Calculated properties

* LiPtH (P4/mmm): GGA-PBEsol density of states within about 0.2 eV of the Fermi level 0.145 states/eV per atom, shear modulus (Hill average) 53.44 GPa, Young's modulus (Hill average) 138.1 GPa, elastic constant C11 352.9 GPa, elastic constant C12 103.7 GPa, elastic constant C13 38.78 GPa
* trigonal Sn₂Zn₂LaBa (P3̄m1, #164), lattice parameters set to BaSrZn₂Sn₂ values: DFT-LDA density of states within about 0.2 eV of the Fermi level 0.514 states/eV per atom
* hexagonal In₃Ni₂RuMg₃ (P6̄2m, #189): optPBE-vdW density of states within about 0.2 eV of the Fermi level 0.554 states/eV per atom
* trigonal TiW₃N₄ (P3m1, #156): AM05 density of states within about 0.2 eV of the Fermi level 0.487 states/eV per atom
* tetragonal SnHf₂Sb₃ (P4̄m2, #115), ε_biax = +2.25% in the (100) plane: GGA-PBEsol density of states within about 0.2 eV of the Fermi level 0.362 states/eV per atom, energy relative to the unstrained cell 11.88 meV/atom, mean in-plane stress, positive in tension 3.478 GPa
* tetragonal IrCr₇ (I4/mmm, #139): DFT-LDA (remark: doubtful: the run may have ended in a false, metastable or unconverged electronic or spin state) density of states within about 0.2 eV of the Fermi level 1.418 states/eV per atom, largest spin moment on one atom 0.001 μB
* rhombohedral In₄PSb₃ (R3m, #160), ε_biax = -3% in the (0001) plane: DFT-LDA density of states within about 0.2 eV of the Fermi level 0.049 states/eV per atom, energy relative to the unstrained cell 18.91 meV/atom, mean in-plane stress, positive in tension -3.322 GPa
* hexagonal Sn₂Cu₂Pd (P6̄m2, #187): r2SCAN+rVV10 density of states within about 0.2 eV of the Fermi level 0.253 states/eV per atom
* A15 Mo₃Si (Pm3̄n, #223), lattice parameters set to Ti₃Si values: r2SCAN+rVV10 density of states within about 0.2 eV of the Fermi level 0.499 states/eV per atom
* orthorhombic La₂CP₃ (Imm2, #44), lattice parameters set to La₂B₃C values: GGA-PBEsol density of states within about 0.2 eV of the Fermi level 0.408 states/eV per atom
* MgPd5 (Cmmm), -1.2% biaxial strain in the (001) plane: rMS-RPBEl density of states within about 0.2 eV of the Fermi level 0.987 states/eV per atom, energy relative to the unstrained cell 2.420 meV/atom, mean in-plane stress, positive in tension -2.019 GPa
* Mo2SeTe3 (Pm), +1.5% uniaxial strain along [100]: HSE06+D3(BJ) density of states within about 0.2 eV of the Fermi level 0.205 states/eV per atom, energy relative to the unstrained cell 2.381 meV/atom, uniaxial stress, positive in tension 2.223 GPa
* Ta3Rh (Fm-3m): vdW-DF-cx density of states within about 0.2 eV of the Fermi level 0.521 states/eV per atom, mean Fermi velocity 3.488 10⁵ m/s
* Sr2BaIn (P4mm): DFT-LDA density of states within about 0.2 eV of the Fermi level 0.941 states/eV per atom, mean Fermi velocity 2.684 10⁵ m/s
* tetragonal AlZnTa (P4/nmm, #129), lattice parameters set to TaAuAl values: r²SCAN density of states within about 0.2 eV of the Fermi level 0.453 states/eV per atom, Drude plasma energy (mean over directions) 5.088 eV, Drude plasma energy (in the basal plane) 5.697 eV, Drude plasma energy (along c) 3.570 eV, resistivity times mean free path, ρλ (mean over directions) 12.36 10⁻¹⁶ Ω m², resistivity times mean free path, ρλ (in the basal plane) 9.872 10⁻¹⁶ Ω m²
* cubic CrMoV₂ (Fm3̄m, #225), +1.5% strain applied along the [110] axis: r2SCAN-L density of states within about 0.2 eV of the Fermi level 0.885 states/eV per atom, mean Fermi velocity 4.844 10⁵ m/s, energy relative to the unstrained cell 1.237 meV/atom, uniaxial stress, positive in tension 1.797 GPa
* orthorhombic Si₄CGe₃ (Amm2, #38), at 12 GPa: v2-sregTM density of states within about 0.2 eV of the Fermi level 0.071 states/eV per atom
* tetragonal AgRu₄Nb₃ (I4/mmm, #139): r²SCAN density of states within about 0.2 eV of the Fermi level 0.356 states/eV per atom
* hexagonal Pt (P6₃/mmc, #194): N12 density of states within about 0.2 eV of the Fermi level 1.827 states/eV per atom, mean Fermi velocity 3.222 10⁵ m/s, energy relative to the fcc structure 28.55 meV/atom
* Zr2AgAuZn2 (P-6m2), at 5 GPa: HISS density of states within about 0.2 eV of the Fermi level 0.498 states/eV per atom
* monoclinic TiSn₂Se₄Te₂ (C2/m, #12), at 6 GPa: HISS density of states within about 0.2 eV of the Fermi level 0.251 states/eV per atom
* rhombohedral VMnF₆ (R3̄, #148): r²SCAN (remark: doubtful: the run may have ended in a false, metastable or unconverged electronic or spin state) density of states within about 0.2 eV of the Fermi level 0.499 states/eV per atom, spin polarisation near the Fermi level 100 %
* orthorhombic Au₃Nb₂ (Immm, #71): GGA-PBEsol density of states within about 0.2 eV of the Fermi level 0.734 states/eV per atom
* hexagonal HfTe₂ (P6₃mc, #186), +2% (0001) biaxial strain, out-of-plane dimension fixed: rev-vdW-DF2 density of states within about 0.2 eV of the Fermi level 0.272 states/eV per atom, energy relative to the unstrained cell 5.855 meV/atom, mean in-plane stress, positive in tension 1.628 GPa
* orthorhombic MoWTaNb (Pmmm, #47): GGA-PBEsol density of states within about 0.2 eV of the Fermi level 0.618 states/eV per atom, mean Fermi velocity 7.479 10⁵ m/s, shear modulus (Hill average) 85.04 GPa, Young's modulus (Hill average) 229.0 GPa, Drude plasma energy (mean over directions) 8.107 eV, resistivity times mean free path, ρλ (mean over directions) 6.781 10⁻¹⁶ Ω m²; vs experiment: MoWTaNb (Im-3m): Young's modulus 220 GPa (296 K, from compression stress-strain curve, compression test)
* tetragonal Cu₄Zn₅ (I4/mmm, #139), at 16 GPa: r²SCAN density of states within about 0.2 eV of the Fermi level 0.197 states/eV per atom
* hexagonal Nb₃N (P6̄m2, #187), lattice parameters set to Re₃N values: optB88-vdW density of states within about 0.2 eV of the Fermi level 0.814 states/eV per atom, mean Fermi velocity 3.820 10⁵ m/s
* rhombohedral CuGePS (R3m, #160): GGA-PBEsol density of states within about 0.2 eV of the Fermi level 0.084 states/eV per atom
* ZnTi₂N MAX phase, -2.4% strain applied along the [11̄00] axis: GGA-PBEsol density of states within about 0.2 eV of the Fermi level 0.581 states/eV per atom, energy relative to the unstrained cell 6.613 meV/atom, uniaxial stress, positive in tension -6.556 GPa
* cubic CuRu₂W (Fm3̄m, #225): revTPSS density of states within about 0.2 eV of the Fermi level 1.083 states/eV per atom, mean Fermi velocity 3.083 10⁵ m/s
* tetragonal PtCaBN (P4/nmm, #129): DFT-LDA density of states within about 0.2 eV of the Fermi level 0.145 states/eV per atom
* Ru2Co2Ni (P2/m), -1% biaxial strain in the (001) plane: HSE density of states within about 0.2 eV of the Fermi level 0.416 states/eV per atom, spin polarisation near the Fermi level -0.29 %, largest spin moment on one atom 2.269 μB